First-principles data

| Compound | Space group | Case | Functional | Remark | d_min(As–Te), q = +3 [Å] |
|---|---|---|---|---|---|
| ordered Mg0.75Cd0.25Te | P-43m | As interstitial defect, chemically ordered alloy | DD-RSH-CAM | the guest may have taken a host atom's site | 2.70 |